Computed values

* La4Ni3Au (Pmm2), (001) slab: r2SCAN (remark: on the first side of (001), with the saddle 0.04 eV below the gas) energy barrier for dissociating gaseous NH3 on the surface (r²SCAN) 0.00 eV
* La3Au4In7 (C2/m), (112) slab: r2SCAN (remark: on (112), N next to La, H to Au and La) energy barrier for dissociating gaseous NH3 on the surface (r²SCAN) 0.15 eV, kinetic barrier to dissociation of surface-bound NH3 with the r2SCAN meta-GGA 1.20 eV, energy of the NH3 dissociation transition state with the r2SCAN functional 0.153 eV